crystal  symmetry  case  method  result
NiO  -  two-dimensional crystal, uniaxial strain of +0.8% in the sheet plane, transverse to the shortest primitive vector  DFT-PBE  net magnetic moment 0.59 μB/atom
Ca3AsCl3  Pm-3m  -  PBE+D3  mean electron effective mass 0.44 m_e